{"compound": "Ti", "space_group": "Im-3m", "method": "MEAM (force field)", "energy with respect to the hexagonal close-packed structure [meV per atom]": 23.82}